Formula	Case	Theory	Remark	Energy of the proposed path's top relative to the gas-phase reactant [eV]
the reaction AlH3(N(CH3)3)* → AlH3* + N(CH3)3* on Al-terminated θ-CuAl2(001) precovered with 2.2 hfac per nm²	1.83 nm² cell, hfac: hexafluoroacetylacetonate	r2SCAN+rVV10//rev-vdW-DF2	the same calculation in rev-vdW-DF2 missed its lab check on clean surfaces' barriers; the layer has a lower arrangement that the search missed; the surface itself rearranges; counts from the reactant's rearranged layer; the search may have missed a lower arrangement of the layer; no saddle, and the path may rise further	-1.36